Computed values

| formula | space group | case | functional | result |
|---|---|---|---|---|
| Ag2Hg2SiTeS4 | #4 | - | r2SCAN | ρ_calc 6.08 g cm⁻³; E_hull (compound itself excluded from the hull) 35 meV atom⁻¹; cohesive energy Ec 2.88 eV atom⁻¹ |
| CuZn10InS12 | #157 | - | r²SCANh | theoretical Eg^SOC 1.51 eV; ρ_calc 4.22 g cm⁻³; E_hull (compound itself excluded from the hull) 29 meV atom⁻¹ |
| ScOI | P4/m | - | HSE06 | E_form -2.62 eV atom⁻¹ |
| KLiBaCaH6 | #216 | - | r2SCAN | ρ_calc 2.53 g cm⁻³; E_hull (compound itself excluded from the hull) 80 meV atom⁻¹; cohesive energy Ec 2.55 eV atom⁻¹ |
| Lu3SiC | #63 | - | r2SCAN | ρ_calc 9.43 g cm⁻³; E_hull (compound itself excluded from the hull) 12 meV atom⁻¹; cohesive energy Ec 5.67 eV atom⁻¹; Fermi-level density of states 0.37 per eV per atom |
| Zr4Si4As2SeS | #129 | - | r2SCAN | bulk modulus 113 GPa |
| hexagonal BaAl2O4 | #173 | neutral vacancy on the O sublattice, O-rich | r2SCAN | formation energy E_f 6.38 eV |
| MgAl2SiC3 | #31 | - | r2SCAN | theoretical energy gap 2.35 eV |